DFT results

| Formula | Space group | System | Method | Result |
|---|---|---|---|---|
| Ni5Ga4Al | P4/mmm, tetragonal | - | MACE-MPA-0 (machine-learned potential) | lowest q = 0 optical phonon frequency ν_opt (minus sign if imaginary) 68.40 1/cm |
| AuPb3 | I-42m, tetragonal | Si atom occupying a Pb lattice site (2-fold site), 4.17% Si | HSE06 | density of states within about 0.4 eV of the Fermi energy 0.422 states/eV per atom |
| CoNi2Zn(110) | P4/mmm, tetragonal | 3.6 Å film | optPBE-vdW | density of states within about 0.2 eV of the Fermi energy 0.933 states/eV per atom; spin polarization P close to the Fermi level -68.75 %; largest atomic spin magnetic moment 1.852 μ_B |
| CePd2Ge2 | I4/mmm | neutral Ge vacancy, 25-atom cell | PBEsol | mean outward NN displacement Δr around the defect -0.150 Å; largest displacement magnitude among host-lattice atoms 0.171 Å |